Calculated properties

We ran evGW0@r2SCAN on Cu2NiSiO4 [P2/m] (+1.6% uniaxial strain along [001], other dimensions held) and found that its theoretical band gap is 2.6 eV.